First-principles data

Ti<sub>2</sub>SiN (R-3m) was studied in rVV10, where its heat of formation equals -1.1 eV atom⁻¹.

Within DFT (r2SCAN), AgAlSSe (I2<sub>1</sub>2<sub>1</sub>2<sub>1</sub>) is found to have a wavenumber of the lowest-lying optical phonon at the Brillouin zone centre (negative if imaginary) of 20.05 1/cm, an orientation-averaged phonon thermal conductivity at 300 K of 0.823 W/mK and an average κ<sub>L</sub> at 300 K (isotopically pure) of 0.825 W/mK.

CdZn3W4O16 (P2) was studied in DFT (PBEsol) (remark: doubtful), where its hole effective mass (harmonic mean over directions) equals 1.101 m_e.

Within sX-LDA, SbSe (P-3m1) is found to have a calculated E<sub>g</sub> of 0.0 eV.

Ta<sub>3</sub>Ti<sub>2</sub>CN<sub>4</sub> (P3m1) was studied in PBEsol+DMFT, where its largest screened d-shell local moment in the paramagnetic phase equals 0.240 μB, its largest instantaneous d-shell magnetic moment equals 1.444 μB and its effective mass enhancement equals 1.188.

Within rMS-RPBEl, ScNi<sub>2</sub>Pb (Fm-3m) is found to have a calculated E<sub>g</sub> of 0.0 eV.

Within hybrid DFT (HSE06), W3Fe (Fm-3m) (remark: not the ground state) is found to have an elastic stiffness constant C<sub>44</sub> of 118.9 GPa, a largest local spin magnetic moment μ<sub>spin</sub> of 3.130 μB, a Poisson's ratio (Hill) of 0.327, a longitudinal wave speed c<sub>L</sub> in a polycrystal of 4.896 km s⁻¹, a polycrystalline shear wave velocity of 2.484 km s⁻¹ and a θ<sub>D</sub>^el of 335.1 K.

Within DFT (PBEsol), barium metal (Ba) (Im-3m) ((001) biaxial strain, ε = +1.5%) is found to have a (ρλ)_ab of 22.96 10⁻¹⁶ Ω m², a (ρλ)_c of 23.84 10⁻¹⁶ Ω m², a strain energy of 0.994 meV/atom and a direction-averaged in-plane stress σ<sub>ip</sub> (positive for tension) of 0.174 GPa.

Within DFT (PBEsol), CaYAgIn (F-43m) (remark: without LO-TO splitting) is found to have a highest optical phonon frequency at Γ of 187 1/cm.

Within DFT (r2SCAN), SrAlGaB<sub>2</sub>O<sub>7</sub> (R3) is found to have a mean atomic volume of 14 Å3/atom.

Within DFT (PBEsol), ScCuSi (P6<sub>3</sub>/mmc) ((0001) biaxial strain, ε = -0.8%) is found to have a mean density of states in a window of roughly ±0.2 eV centred on E<sub>F</sub> of 0.466 states/eV per atom, a strain energy of 1.733 meV/atom and a direction-averaged in-plane stress σ<sub>ip</sub> (positive for tension) of -2.145 GPa.

Within LAK, WTiMo₂Te₈ (Pmm2, no. 25) (pressure: 0.5 GPa) is found to have a mean density of states in a window of roughly ±0.4 eV centred on E<sub>F</sub> of 0.421 states/eV per atom.

TaTi<sub>3</sub>C<sub>2</sub>N<sub>2</sub> (P4/mmm) (with the lattice vectors of HfTi<sub>3</sub>C<sub>2</sub>N<sub>2</sub>) was studied in hybrid DFT (HSE06), where its mean density of states in a window of roughly ±0.2 eV centred on E<sub>F</sub> equals 0.297 states/eV per atom.

Within r2SCAN+D3(BJ)-ATM, WCu<sub>3</sub> (Pmm2) is found to have a heat of formation of 0.4 eV atom⁻¹.

In<sub>3</sub>Te<sub>2</sub>S<sub>2</sub> (C2/m) was studied in hybrid DFT (HSE06), where its calculated E<sub>g</sub> equals 0.0 eV.

Within DFT (PBEsol), Sr2Ga2Si2PN5 (P1) is found to have a K<sub>0</sub> of 131 GPa.